CCSD(T)//ωB97X-D3(BJ) run on homogeneous gas-phase protolytic reaction between RhCl3 and N2H4 producing Rh(NH2NH)Cl2 and HCl (remark: the same calculation in ωB97M-V missed its lab check on transition metals' reaction enthalpies; a ground state's spin is unsure) finished: ΔrH(298 K) = -115.5 kJ mol⁻¹